Computed values

amorphous indium-zinc oxide (1:1 In:Zn), In atom (bonded to 6 O; 2.91 Å from the defect) at interstitial H (charge +1; as a hydroxyl; nearest metals In at 2.3 Å, Zn at 2.5 Å, In at 2.6 Å, In at 2.6 Å and In at 2.9 Å) / r²SCAN (remark: not checked against measurements; a learned potential made the glass; without the cell's charged background, about 0.2 eV higher per unit of positive charge; with the core hole its sign may differ) / In 1s binding energy shift without final-state effects, relative to the In average in the defect-free film: -0.33 eV / initial-state In 1s core-level binding energy shift relative to the same atom in the defect-free structure: -0.07 eV
low-density amorphous structure of InGaZnO4 at 4.75 grams per cubic centimetre, 24 Ga atoms, defect-free quenched configuration #6 / r²SCAN (remark: not checked against measurements; a learned potential made the glass) / σ of the initial-state Ga 1s CLS over atoms: 0.27 eV / lowest Ga 1s core-electron binding energy (CEBE) shift from the site average in the initial-state picture: -0.48 eV / maximum initial-state Ga 1s binding-energy shift relative to the mean over these atoms: 0.62 eV
freestanding (111)-oriented film of cubic HfO2 (P-43m, 5 cation layers thick), in-plane lattice relaxed, with areas as cut, bare, held to its symmetry / r2SCAN+rVV10 (remark: the same calculation in HSE06 missed its lab check; keeps its phase only while its symmetry is held; the k-mesh can miss a band edge) / bulk-based ionization potential (IP) of the surface with higher E_vac: 7.91 eV / ionization energy from the bulk VBM at the surface with the lower vacuum level: 7.32 eV
dissociation of adsorbed AlH3Cl into AlH3* and Cl* on Al-terminated Al3Ti(110) / RPBE//rev-vdW-DF2 / E_a from the adsorbed reactant: 0.34 eV
AlCl3 on θ-TaN(0001) capped by one full layer of NH standing in for the next N layer, undissociated, 1.12 molecules/nm² / rev-vdW-DF2 (remark: not checked against measurements; an idealized termination; counts from the monomer, though the vapour can be largely dimers; a bond of the surface opens) / adsorption energy E_ads (negative = exothermic): -1.80 eV
clean (111) surface of bixbyite Sc2O3, reaction Sc* + 3 Hacac(g) → Sc vacancy holding 3 H + Sc(acac)3(g) at a top Sc atom (originally bonded to 5 O), surface unit cell of 1.67 nm² / ωB97M-V//r2SCAN+rVV10 (remark: r2SCAN+rVV10 missed its lab check on which materials etch; the last uptake includes an O atom's return to its site) / overall energy of reaction per atom etched: -1.60 eV
amorphous indium-gallium oxide (3:1 In:Ga), nearest metal to an H on metal at an O vacancy holding one H (charge +1) / HSE06 on r2SCAN geometries (remark: such values missed their lab check, which had only other elements; a learned potential made the glass; some sites include a lasting rearrangement of the glass) / mean absolute ¹¹⁵In NQCC (C_Q) for 5 sites occupied by In: 276 MHz / min. absolute ¹¹⁵In QCC (C_Q, 5 In sites): 127 MHz / ¹¹⁵In C_Q magnitude (max. of 5 In sites): 536 MHz / standard deviation (1σ) of the magnitude of the ¹¹⁵In quadrupolar coupling constant C_Q over 5 In sites: 154 MHz
amorphous In-Ga-Zn oxide (In:Ga:Zn = 2:1:3), In atom (bonded to 5 O; 3.57 Å from the defect) at an O vacancy (charge 0; the missing O was bonded to 1 In, 2 Ga and 1 Zn; nearest metals Ga at 1.5 Å, In at 1.9 Å, Zn at 2.0 Å, Ga at 2.4 Å and In at 3.2 Å) / LAK on r2SCAN geometries (remark: such values missed their lab check, which had only other elements; a learned potential made the glass) / ¹¹⁵In quadrupolar coupling constant C_Q: 190 MHz
prereaction complex for the ligand exchange AlH(CH3)2(g) + BH3(g) → AlH2(CH3)(g) + BH2CH3(g), singlet state / ωB97M-V//ωB97X-D3(BJ) (remark: not checked against measurements) / relative enthalpy ΔH at 298 K (isolated reactants taken as zero): -171.7 kJ mol⁻¹
amorphous SiO2 surface with an OH density of 4.1 nm⁻², reaction O-SiMe2(NMe2)* + H2O → O-SiMe2(OH)* + HNMe2 (co-reactant's ligand exchange; following O-H* + SiMe2(NMe2)2 → O-SiMe2(NMe2)* + HNMe2; the grafted Si is bonded to one O of the surface), surface cell area 1.45 nm² / HSE06-D3(BJ)//r2SCAN+rVV10 (remark: not checked against measurements; one patch of a glass that a learned potential made) / energy of adsorption before reaction, with negative values for bound states: -0.57 eV / energy of the separated products relative to the separated reactants: -0.42 eV / energy of reaction from isolated reactants to adsorbed products, before any product desorbs: -0.73 eV / E_des of the gaseous product: 0.31 eV
Si44N62H26 model of a-SiN:H with 20% hydrogen content, reaction Si-H + NH3 → Si-NH2 + H2 of one molecule with one Si-H bond, single 1.48 Å bond chosen as typical, d(Si–H) = 1.48 Å and d(Si–N) = 1.73, 1.74, 1.81 Å at the attacked Si, leaving H coordinated to 1 Si / r2SCAN on r2SCAN+rVV10 geometries (remark: barely checked against measurements; the glass is a bond-switching model; probably about 0.2 eV too low, to judge by coupled cluster on molecules) / activation energy relative to the molecule's lowest-energy state next to the bond: 2.04 eV
cubic Rh (Fm-3m, cubic), unsupported 0.76-nm-thick nanosheet with (100) faces, made, slab of 4 atomic layers, ordered N adlayer (6.9 atoms/nm²) on the top surface, 300 K, transport along [011] / r²SCAN (remark: not checked against measurements) / width-normalised ballistic conductance for a chemical potential shift of -0.2 eV: 13.4 G₀/nm / width-normalised ballistic conductance for a chemical potential shift of -0.1 eV: 14.3 G₀/nm / width-normalised ballistic conductance for a chemical potential shift of +0.1 eV: 11.5 G₀/nm / width-normalised ballistic conductance for a chemical potential shift of +0.2 eV: 12.2 G₀/nm